Calculated properties

According to r²SCAN, cubic spinel CdIn2O4 has a distance to the next valence band of 0.00 eV. At the r2SCAN+rVV10 level, monoclinic AcK2Te4Y in P2/m, no. 10 shows a distance to the next valence band of 0.00 eV.